Computed values

According to r²SCAN+rVV10, cesium copper titanium selenide (Cs2Cu2TiSe4) (space group P42/mcm) has a mass per unit volume of 5.20 g/cm³, an energy above the convex hull of competing phases of -61 meV atom⁻¹ and a cohesion energy of 3.98 eV atom⁻¹.
According to r2SCAN meta-GGA, the Y-Ga compound YGa3 (space group P63/mmc) has a mass per unit volume of 6.45 g/cm³, an energy above the convex hull of competing phases of 8 meV atom⁻¹, a cohesion energy of 3.74 eV atom⁻¹ and a total density of states (TDOS) at EF of 0.25 per eV per atom.
According to r2SCAN meta-GGA, Cu2CdGeTe3S (space group Cm) has a mass per unit volume of 5.76 g/cm³, an energy above the convex hull of competing phases of 35 meV atom⁻¹ and a cohesion energy of 3.09 eV atom⁻¹.
According to PBE0, Ca7Mg4PdO12 (space group P3m1) has a mass per unit volume of 3.89 g/cm³ and an energy above the convex hull of competing phases of 114 meV atom⁻¹.
At the r2SCAN meta-GGA level, ordered Sn0.125Ge0.875 (space group P-43m) shows a mass per unit volume of 5.35 g/cm³, an energy above the convex hull of competing phases of 35 meV atom⁻¹ and a cohesion energy of 3.77 eV atom⁻¹.
According to r2SCAN meta-GGA, cadmium beryllium selenide (CdBeSe2) (space group I-42d) has a mass per unit volume of 5.23 g/cm³, an energy above the convex hull of competing phases of 28 meV atom⁻¹ and a cohesion energy of 3.31 eV atom⁻¹.
At the r2SCAN meta-GGA level, palladium gold telluride (Pd6Au3Te) (space group P21/m) shows a mass per unit volume of 13.66 g/cm³, an energy above the convex hull of competing phases of 3 meV atom⁻¹, a cohesion energy of 3.89 eV atom⁻¹ and a total density of states (TDOS) at EF of 0.40 per eV per atom.
At the r2SCAN meta-GGA level, Y7Zr8OsN16 (space group P-1) shows a mass per unit volume of 7.12 g/cm³, a cohesion energy of 6.75 eV atom⁻¹ and a total density of states (TDOS) at EF of 0.312 per eV per atom.